Simulation summary

r2SCAN predicts that the 60 Zn atoms in a-GaZnO (Ga:Zn = 1:5) (melt-quench model no. 7, without defects) (remark: not checked against measurements; a learned potential made the glass) has an initial-state Zn 1s XPS shift (std. dev. over atoms) of 0.32 eV, a lowest Zn 1s binding energy relative to the mean over Zn atoms (initial state) of -0.56 eV and an initial-state EB,max − ⟨EB⟩ for the Zn 1s level of these atoms of 1.34 eV.